{"formula": "HfNbNiGe2", "sg": "C2/m", "case": "W substituting for Hf, 1 in 6", "xc": "r2SCAN+SOC", "remark": "doubtful: the average over energy may be far from the value at the Fermi level itself, and can even change the other way", "D(E) averaged from about 0.4 eV below to about 0.4 eV above E_F [states/eV per atom]": 0.460}
{"formula": "monoclinic titanium vanadium carbide (Ti2V3C4)", "sg": "C2/m", "case": "(001) slab, 19.0 Å thick layer", "xc": "HSE06 hybrid DFT", "computed E_g [eV]": 0.00}
{"formula": "monoclinic rubidium iron oxide (Rb3FeO3)", "sg": "C2/m", "case": "In incorporated on the Fe sublattice (In(Fe)), 1 of 4 replaced", "xc": "vdW-DF-cx", "remark": "doubtful: it includes the strain energy of another functional's geometry", "energy of substitution [eV]": 0.28}
{"formula": "rhombohedral platinum boride (Pt3B2)", "sg": "R-3c", "case": "Ga incorporated on the B sublattice (Ga(B)), 1 of 16 replaced", "xc": "r2SCAN+rVV10+SOC", "D(E) averaged from about 0.4 eV below to about 0.4 eV above E_F [states/eV per atom]": 0.150}